rhombohedral Ir3Co2 (R-3m), (10-11) face, Co-terminated, with Co beneath and, on the other side, Ir-terminated, with Ir and Ir beneath; r²SCAN; mean specific surface energy: 2.77 J/m²; mean surface stress (fxx + fyy)/2 (tension positive): 1.6 N/m